First-principles data

When NiBaS2 in No. 63 is calculated with r2SCAN+rVV10, the net spin moment is 0.00 μ_B/atom.
We ran r2SCAN on Ga4NiLa5 in No. 2 and found that its net spin moment is 0.06 μ_B/atom.